Computed values

crystal  space group  functional  remark  excess enthalpy over a mechanical mixture of F-43m BeTe and F-43m BeSe [meV atom⁻¹]
cubic Be4Se3Te  No. 215  WC  doubtful: it includes the strain energy of another functional's geometry  30.30